Computed values

compound; symmetry; functional; result
Zr2TiCo6Sn3; Immm; r²SCAN; mean interatomic distance between titanium and its 8 nearest neighbouring atoms 2.630 Å
TiS2Br2; C2/m; HSE06+D3; mean interatomic distance between titanium and its 8 nearest neighbouring atoms 2.556 Å
Zr4Ti3VAs4; C2/m; r²SCAN; "mean interatomic distance between titanium and its 8 nearest neighbouring atoms 2.671 Å; mean interatomic distance between vanadium and its 8 nearest neighbouring atoms 2.662 Å"
ZrTiV4Mo6; C2/m; r²SCAN; "mean interatomic distance between titanium and its 8 nearest neighbouring atoms 2.742 Å; mean interatomic distance between zirconium and its 8 nearest neighbouring atoms 2.753 Å"
ZrTi2Co6Sn3; Immm; r²SCAN; mean interatomic distance between titanium and its 8 nearest neighbouring atoms 2.632 Å